harmonic transition-state theory on RPBE//rev-vdW-DF2 run on the reaction BH3* → BH2* + H* on Rh(111) precovered with 4.0 Cl per nm², 1.01 nm² cell (remark: any barrier to entering the layer is left out) finished: log₁₀ of the reaction probability per gas-surface collision at 300 °C, without blocking by the layer = 0.0
harmonic transition-state theory on RPBE//rev-vdW-DF2 run on the reaction CH3OH* → CH2OH* + H* on Ru(0001) precovered with 1.3 PhEt per nm², 1.59 nm² cell, PhEt: ethylbenzene (remark: any barrier to entering the layer is left out) finished: log₁₀ of the reaction probability per gas-surface collision at 300 °C, without blocking by the layer = -13.5
harmonic transition-state theory on rev-vdW-DF2 run on the reaction AlH(CH3)2* → AlH(CH3)* + CH3* on Al-terminated θ-CuAl2(001) precovered with 2.2 acac per nm², 1.83 nm² cell, acac: acetylacetonate (remark: this method missed its lab check on clean surfaces' barriers; the layer has a lower arrangement that the search missed; the surface itself rearranges; counts from the reactant's rearranged layer) finished: log₁₀ of the reaction probability per gas-surface collision at 300 °C, without blocking by the layer = 0.0
harmonic transition-state theory on rev-vdW-DF2 run on the reaction Al(C2H5)3* → Al(C2H5)2* + C2H5* on Al/Ni-terminated NiAl(110) precovered with 5.3 C2H5 per nm², 0.94 nm² cell (remark: this method missed its lab check on clean surfaces' barriers; counts from the reactant's rearranged layer; the top may be too high, as its layer is in a higher form than the reactant's; may be too fast, as any rise to the separated fragments isn't counted) finished: log₁₀ of the reaction probability per gas-surface collision at 300 °C, without blocking by the layer = -19.1
harmonic transition-state theory on optB88-vdW//rev-vdW-DF2 run on (CH3)2NNH2(a) → CH3N(CH2)NH2(a) + H(a) on the Ir(111) surface with a preadsorbed fluorine density of 11.6 atoms/nm², surface cell area 1.03 nm² (remark: the same calculation in rev-vdW-DF2 missed its lab check on clean surfaces' barriers; any barrier to entering the layer is left out; may be too fast, as any rise to the separated fragments isn't counted) finished: log₁₀ of the reaction probability per gas-surface collision at 300 °C, without blocking by the layer = 0.0
harmonic transition-state theory on optB88-vdW//rev-vdW-DF2 run on MoOCl4(a) → MoCl4(a) + O(a) on Si-terminated t-MoSi2(112) predosed to a coverage of 19.4 Mo atoms/nm², surface cell area 1.24 nm² (remark: the same calculation in rev-vdW-DF2 missed its lab check on clean surfaces' barriers; the barrier may be far too high, as the path may not begin at the reactant's lowest pose; the surface itself rearranges; the layer rearranges into a lower form than its reference; only an estimate, as no saddle converged; may be too fast, as any rise to the separated fragments isn't counted) finished: log10 of the reaction probability per gas-surface collision at 300 °C = 0.0
harmonic transition-state theory on optB88-vdW//rev-vdW-DF2 run on SiF2(a) → SiF(a) + F(a) on the Mo(110) surface with a preadsorbed oxygen density of 10.7 atoms/nm², surface cell area 1.12 nm² (remark: the same calculation in rev-vdW-DF2 missed its lab check on clean surfaces' barriers; the layer has a lower arrangement that the search missed; the layer rearranges into a higher form than its reference, and a lower one may exist; any barrier to entering the layer is left out) finished: log₁₀ of the reaction probability per gas-surface collision at 300 °C, without blocking by the layer = 0.0
harmonic transition-state theory on r2SCAN+rVV10//rev-vdW-DF2 run on reaction RuO4* → RuO3* + O* on Al-terminated RuAl(100) precovered with 6.5 CH3 per nm², surface cell area 1.07 nm² (remark: the same calculation in rev-vdW-DF2 missed its lab check on clean surfaces' barriers; the barrier may be too high, as the path starts above the reactants' lowest state; the saddle has no imaginary mode on a rigid slab; the layer rearranges into a higher form than its reference, and a lower one may exist; may be too fast, as any rise to the separated fragments isn't counted) finished: log₁₀ of the reaction probability per gas-surface collision at 300 °C, without blocking by the layer = 0.0
harmonic transition-state theory on RPBE//rev-vdW-DF2 run on surface reaction Si3H8_ads → SiH3SiHSiH3_ads + H_ads on NiSi(010) terminated by both Ni and Si atoms (axis convention b < a < c) (remark: further bonds break past the saddle) finished: log10 of the reaction probability per gas-surface collision at 300 °C = -2.8
harmonic transition-state theory on r2SCAN+rVV10//rev-vdW-DF2 run on the reaction Ti(CH3)2Cp2* → Ti(CH3)Cp2* + CH3* on Si-terminated C54-TiSi2(111) precovered with 8.8 Si per nm², 1.82 nm² cell (remark: the same calculation in rev-vdW-DF2 missed its lab check on clean surfaces' barriers; the search may have missed a lower arrangement of the layer; may be too fast, as any rise to the separated fragments isn't counted) finished: log10 of the reaction probability per gas-surface collision at 300 °C = -0.1
harmonic transition-state theory on RPBE//rev-vdW-DF2 run on the reaction SiFI3* → SiI3* + F* on Si-terminated PtSi(011) (axes b < a < c) (remark: the path may rise further; only an estimate, as no saddle converged; further bonds break past the saddle) finished: log10 of the reaction probability per gas-surface collision at 300 °C = -10.4